one helium atom introduced into the amorphous WN structure, mean over cells, most stable site half filled in equilibrium with ideal He gas by RPBE on rescaled r2SCAN geometries (remark: not checked against measurements; a learned potential made the glass) => decimal logarithm of the gas-phase pressure in bar at 25 °C 22.8, decimal logarithm of the gas-phase pressure in bar at 100 °C 19.4, decimal logarithm of the gas-phase pressure in bar at 400 °C 13.4